DFT results

transition-state theory on rev-vdW-DF2//r2SCAN+rVV10 predicts that the reaction CoCp(CO)2 → Co(C5H5)(CO)* + CO (CoCp(CO)2 = dicarbonyl(cyclopentadienyl)cobalt) on amorphous HfO2 with 6.7 OH per nm² (1.19 nm² cell, gas at 10 Pa) (remark: this method missed its lab check on sticking probabilities; a higher saddle may lie on the way; one patch of a glass that a learned potential made; other bonds change too; the saddle may be that of another motion) has a Arrhenius activation energy of the reaction from the adsorbed state (250 °C) of 1.66 eV, a log10 of the rate constant of the reaction from the adsorbed state in s⁻¹ (250 °C) of -2.9, a log10 of the reverse rate constant in s⁻¹ (250 °C) of 8.0 and a log10 of the reaction probability per collision (250 °C) of -14.2.